Calculated properties

Formula	System	Functional	Remark	Result
the gas-phase reaction TaCl5(NH2Me) → TaCl5 + MeNH2	-	a collision-limit estimate on PBE0-D3(BJ)	not checked against measurements	common logarithm of an upper bound on the high-pressure-limit rate constant in s⁻¹ at 200 °C 4.3; common logarithm of an upper bound on the high-pressure-limit rate constant in s⁻¹ at 300 °C 6.7; common logarithm of an upper bound on the high-pressure-limit rate constant in s⁻¹ at 400 °C 8.3
gas-phase reaction AlMe2Cl → AlMe2 + Cl	-	a collision-limit estimate on CCSD(T)//PBE0-D3(BJ)	not checked against measurements	common logarithm of an upper bound on the high-pressure-limit rate constant in s⁻¹ at 200 °C -39.6; common logarithm of an upper bound on the high-pressure-limit rate constant in s⁻¹ at 300 °C -29.8; common logarithm of an upper bound on the high-pressure-limit rate constant in s⁻¹ at 400 °C -23.0
gas-phase reaction TaEt3 → TaEt2 + Et	-	a collision-limit estimate on ωB97M(2)//PBE0-D3(BJ)	not checked against measurements; a ground state's spin is unsure	common logarithm of an upper bound on the high-pressure-limit rate constant in s⁻¹ at 200 °C -11.3; common logarithm of an upper bound on the high-pressure-limit rate constant in s⁻¹ at 300 °C -5.9; common logarithm of an upper bound on the high-pressure-limit rate constant in s⁻¹ at 400 °C -2.1
gas-phase reaction AsH → As + H	-	a collision-limit estimate on ωB97M-V//PBE0-D3(BJ)	not checked against measurements	common logarithm of an upper bound on the high-pressure-limit rate constant in s⁻¹ at 200 °C -15.3; common logarithm of an upper bound on the high-pressure-limit rate constant in s⁻¹ at 300 °C -10.1; common logarithm of an upper bound on the high-pressure-limit rate constant in s⁻¹ at 400 °C -6.3
gas-phase reaction B(SiH3)Cl2 → B(SiH3)Cl + Cl	-	a collision-limit estimate on PBE0-D3(BJ)	not checked against measurements	common logarithm of an upper bound on the high-pressure-limit rate constant in s⁻¹ at 200 °C -37.2; common logarithm of an upper bound on the high-pressure-limit rate constant in s⁻¹ at 300 °C -27.8; common logarithm of an upper bound on the high-pressure-limit rate constant in s⁻¹ at 400 °C -21.2
gas-phase reaction Fe(CO)4(PF3) → Fe(CO)3(PF3) + CO	-	a collision-limit estimate on ωB97M(2)//PBE0-D3(BJ)	not checked against measurements; far from the other functionals	common logarithm of an upper bound on the high-pressure-limit rate constant in s⁻¹ at 200 °C -10.0; common logarithm of an upper bound on the high-pressure-limit rate constant in s⁻¹ at 300 °C -4.9; common logarithm of an upper bound on the high-pressure-limit rate constant in s⁻¹ at 400 °C -1.4
the gas-phase reaction ZnMe(CF3) → ZnMe + CF3	-	a collision-limit estimate on ωB97M-V//PBE0-D3(BJ)	not checked against measurements	common logarithm of an upper bound on the high-pressure-limit rate constant in s⁻¹ at 200 °C -16.9; common logarithm of an upper bound on the high-pressure-limit rate constant in s⁻¹ at 300 °C -10.8; common logarithm of an upper bound on the high-pressure-limit rate constant in s⁻¹ at 400 °C -6.5
the gas-phase reaction SnMe(NMe2)3 → SnMe(NMe2)2 + NMe2	-	a collision-limit estimate on ωB97M(2)//PBE0-D3(BJ)	not checked against measurements	common logarithm of an upper bound on the high-pressure-limit rate constant in s⁻¹ at 200 °C -8.0; common logarithm of an upper bound on the high-pressure-limit rate constant in s⁻¹ at 300 °C -3.1; common logarithm of an upper bound on the high-pressure-limit rate constant in s⁻¹ at 400 °C 0.4
gas-phase reaction SiMe3(tBu) → SiMe3 + tBu	-	a collision-limit estimate on PBE0-D3(BJ)	not checked against measurements	common logarithm of an upper bound on the high-pressure-limit rate constant in s⁻¹ at 200 °C -14.8; common logarithm of an upper bound on the high-pressure-limit rate constant in s⁻¹ at 300 °C -8.6; common logarithm of an upper bound on the high-pressure-limit rate constant in s⁻¹ at 400 °C -4.3
the gas-phase reaction Pt(CO)3(CNMe) → Pt(CO)2(CNMe) + CO	CNMe: methyl isocyanide	a collision-limit estimate on ωB97M(2)//PBE0-D3(BJ)	not checked against measurements	common logarithm of an upper bound on the high-pressure-limit rate constant in s⁻¹ at 200 °C 12.1
gas-phase reaction Nb(iBu)Cl4 → NbCl4 + iBu	-	a collision-limit estimate on CCSD(T)//PBE0-D3(BJ)	not checked against measurements	common logarithm of an upper bound on the high-pressure-limit rate constant in s⁻¹ at 200 °C 2.0; common logarithm of an upper bound on the high-pressure-limit rate constant in s⁻¹ at 300 °C 5.2; common logarithm of an upper bound on the high-pressure-limit rate constant in s⁻¹ at 400 °C 7.5
the gas-phase reaction Cu(nacnac)(PEt3) → Cu(nacnac) + PEt3	nacnac: N,N'-dimethyl-2,4-pentanediiminato	a collision-limit estimate on PBE0-D3(BJ)	not checked against measurements	common logarithm of an upper bound on the high-pressure-limit rate constant in s⁻¹ at 200 °C 2.1; common logarithm of an upper bound on the high-pressure-limit rate constant in s⁻¹ at 300 °C 5.1; common logarithm of an upper bound on the high-pressure-limit rate constant in s⁻¹ at 400 °C 7.2
gas-phase reaction CuCl2 → CuCl + Cl	-	a collision-limit estimate on CCSD(T)//PBE0-D3(BJ)	not checked against measurements; a large T1 diagnostic; the program warned about an electronic state	common logarithm of an upper bound on the high-pressure-limit rate constant in s⁻¹ at 200 °C -9.6; common logarithm of an upper bound on the high-pressure-limit rate constant in s⁻¹ at 300 °C -5.1; common logarithm of an upper bound on the high-pressure-limit rate constant in s⁻¹ at 400 °C -2.0
gas-phase reaction Zr(SiCl3)(NMe2)3 → Zr(NMe2)3 + SiCl3	-	a collision-limit estimate on r²SCAN-D4//PBE0-D3(BJ)	not checked against measurements	common logarithm of an upper bound on the high-pressure-limit rate constant in s⁻¹ at 200 °C -13.4; common logarithm of an upper bound on the high-pressure-limit rate constant in s⁻¹ at 300 °C -7.6; common logarithm of an upper bound on the high-pressure-limit rate constant in s⁻¹ at 400 °C -3.5
gas-phase reaction SiCl2(NH2)2 → SiCl(NH2)2 + Cl	-	a collision-limit estimate on r²SCAN-D4//PBE0-D3(BJ)	not checked against measurements	common logarithm of an upper bound on the high-pressure-limit rate constant in s⁻¹ at 200 °C -34.2; common logarithm of an upper bound on the high-pressure-limit rate constant in s⁻¹ at 300 °C -25.2; common logarithm of an upper bound on the high-pressure-limit rate constant in s⁻¹ at 400 °C -18.9
gas-phase reaction Zr(NH2)(OMe)3 → Zr(NH2)(OMe)2 + OMe	-	a collision-limit estimate on CCSD(T)//PBE0-D3(BJ)	not checked against measurements	common logarithm of an upper bound on the high-pressure-limit rate constant in s⁻¹ at 200 °C -32.9; common logarithm of an upper bound on the high-pressure-limit rate constant in s⁻¹ at 300 °C -23.8; common logarithm of an upper bound on the high-pressure-limit rate constant in s⁻¹ at 400 °C -17.3
gas-phase reaction BCpCl2 → BCl2 + Cp	-	a collision-limit estimate on ωB97M-V//PBE0-D3(BJ)	not checked against measurements	common logarithm of an upper bound on the high-pressure-limit rate constant in s⁻¹ at 200 °C -20.7; common logarithm of an upper bound on the high-pressure-limit rate constant in s⁻¹ at 300 °C -13.7; common logarithm of an upper bound on the high-pressure-limit rate constant in s⁻¹ at 400 °C -8.8
gas-phase reaction Rh(thd)(C2H4)2 → Rh(thd)(C2H4) + C2H4	thd: 2,2,6,6-tetramethyl-3,5-heptanedionato	a collision-limit estimate on ωB97M-V//PBE0-D3(BJ)	not checked against measurements	common logarithm of an upper bound on the high-pressure-limit rate constant in s⁻¹ at 200 °C 1.3; common logarithm of an upper bound on the high-pressure-limit rate constant in s⁻¹ at 300 °C 4.4; common logarithm of an upper bound on the high-pressure-limit rate constant in s⁻¹ at 400 °C 6.6
gas-phase reaction [GeEt2]2 → 2 GeEt2	-	a collision-limit estimate on CCSD(T)//PBE0-D3(BJ)	not checked against measurements	common logarithm of an upper bound on the high-pressure-limit rate constant in s⁻¹ at 200 °C 0.9; common logarithm of an upper bound on the high-pressure-limit rate constant in s⁻¹ at 300 °C 4.2; common logarithm of an upper bound on the high-pressure-limit rate constant in s⁻¹ at 400 °C 6.5
gas-phase reaction Pt(CO)4 → Pt(CO)3 + CO	-	a collision-limit estimate on ωB97M-V//PBE0-D3(BJ)	not checked against measurements	common logarithm of an upper bound on the high-pressure-limit rate constant in s⁻¹ at 200 °C 13.0
the gas-phase reaction Mo(PF3)5 → Mo(PF3)4 + PF3	-	a collision-limit estimate on PBE0-D3(BJ)	not checked against measurements	common logarithm of an upper bound on the high-pressure-limit rate constant in s⁻¹ at 200 °C -0.5; common logarithm of an upper bound on the high-pressure-limit rate constant in s⁻¹ at 300 °C 2.7; common logarithm of an upper bound on the high-pressure-limit rate constant in s⁻¹ at 400 °C 5.0
gas-phase reaction TeMe(nPr) → TeMe + nPr	-	a collision-limit estimate on r²SCAN-D4//PBE0-D3(BJ)	not checked against measurements; spin-orbit coupling is treated only roughly	common logarithm of an upper bound on the high-pressure-limit rate constant in s⁻¹ at 200 °C -2.3; common logarithm of an upper bound on the high-pressure-limit rate constant in s⁻¹ at 300 °C 1.4; common logarithm of an upper bound on the high-pressure-limit rate constant in s⁻¹ at 400 °C 4.0
the gas-phase reaction SeHPh → SeH + Ph	-	a collision-limit estimate on PBE0-D3(BJ)	not checked against measurements	common logarithm of an upper bound on the high-pressure-limit rate constant in s⁻¹ at 200 °C -16.8; common logarithm of an upper bound on the high-pressure-limit rate constant in s⁻¹ at 300 °C -10.8; common logarithm of an upper bound on the high-pressure-limit rate constant in s⁻¹ at 400 °C -6.6
gas-phase reaction SiEtF3 → SiEtF2 + F	-	a collision-limit estimate on r²SCAN-D4//PBE0-D3(BJ)	not checked against measurements	common logarithm of an upper bound on the high-pressure-limit rate constant in s⁻¹ at 200 °C -56.0; common logarithm of an upper bound on the high-pressure-limit rate constant in s⁻¹ at 300 °C -43.1; common logarithm of an upper bound on the high-pressure-limit rate constant in s⁻¹ at 400 °C -34.1
gas-phase reaction MgCp(SiH3) → MgCp + SiH3	-	a collision-limit estimate on CCSD(T)//PBE0-D3(BJ)	not checked against measurements	common logarithm of an upper bound on the high-pressure-limit rate constant in s⁻¹ at 200 °C -10.3; common logarithm of an upper bound on the high-pressure-limit rate constant in s⁻¹ at 300 °C -5.3; common logarithm of an upper bound on the high-pressure-limit rate constant in s⁻¹ at 400 °C -1.8
the gas-phase reaction Cr(CO)5(NH3) → Cr(CO)4(NH3) + CO	-	a collision-limit estimate on r²SCAN-D4//PBE0-D3(BJ)	not checked against measurements	common logarithm of an upper bound on the high-pressure-limit rate constant in s⁻¹ at 200 °C 0.6; common logarithm of an upper bound on the high-pressure-limit rate constant in s⁻¹ at 300 °C 3.8; common logarithm of an upper bound on the high-pressure-limit rate constant in s⁻¹ at 400 °C 6.0
gas-phase reaction PHCl2 → PCl2 + H	-	a collision-limit estimate on ωB97M(2)//PBE0-D3(BJ)	not checked against measurements	common logarithm of an upper bound on the high-pressure-limit rate constant in s⁻¹ at 200 °C -17.1; common logarithm of an upper bound on the high-pressure-limit rate constant in s⁻¹ at 300 °C -11.2; common logarithm of an upper bound on the high-pressure-limit rate constant in s⁻¹ at 400 °C -7.1
gas-phase reaction YCp2(OH) → YCp2 + OH	-	a collision-limit estimate on CCSD(T)//PBE0-D3(BJ)	not checked against measurements; the program warned about an electronic state	common logarithm of an upper bound on the high-pressure-limit rate constant in s⁻¹ at 200 °C -41.3; common logarithm of an upper bound on the high-pressure-limit rate constant in s⁻¹ at 300 °C -31.2; common logarithm of an upper bound on the high-pressure-limit rate constant in s⁻¹ at 400 °C -24.0
gas-phase reaction PMe2F → PMe2 + F	-	a collision-limit estimate on ωB97M(2)//PBE0-D3(BJ)	not checked against measurements	common logarithm of an upper bound on the high-pressure-limit rate constant in s⁻¹ at 200 °C -38.0; common logarithm of an upper bound on the high-pressure-limit rate constant in s⁻¹ at 300 °C -28.4; common logarithm of an upper bound on the high-pressure-limit rate constant in s⁻¹ at 400 °C -21.6
gas-phase reaction Rh(acnac)3 → Rh(acnac)2 + acnac	acnac: 4-methylamino-3-penten-2-onato	a collision-limit estimate on PBE0-D3(BJ)	not checked against measurements	common logarithm of an upper bound on the high-pressure-limit rate constant in s⁻¹ at 200 °C -7.7; common logarithm of an upper bound on the high-pressure-limit rate constant in s⁻¹ at 300 °C -2.5; common logarithm of an upper bound on the high-pressure-limit rate constant in s⁻¹ at 400 °C 1.1
the gas-phase reaction Ru(CO)4(PEt3) → Ru(CO)4 + PEt3	-	a collision-limit estimate on CCSD(T)//PBE0-D3(BJ)	not checked against measurements	common logarithm of an upper bound on the high-pressure-limit rate constant in s⁻¹ at 200 °C -1.9; common logarithm of an upper bound on the high-pressure-limit rate constant in s⁻¹ at 300 °C 1.9; common logarithm of an upper bound on the high-pressure-limit rate constant in s⁻¹ at 400 °C 4.6
gas-phase reaction InMe3(NCMe) → InMe3 + MeCN	NCMe: acetonitrile	a collision-limit estimate on PBE0-D3(BJ)	not checked against measurements	common logarithm of an upper bound on the high-pressure-limit rate constant in s⁻¹ at 200 °C 12.4